DFT results

[WC] Au3In3Sn2 (Pmm2), (110) surface, 9.5 Å film: mean density of states in a window of roughly ±0.2 eV centred on E_F = 0.384 states/eV per atom
[DFT-PBEsol] tetragonal CaRhSi (P4/nmm, tetragonal): mean density of states in a window of roughly ±0.4 eV centred on E_F = 0.507 states/eV per atom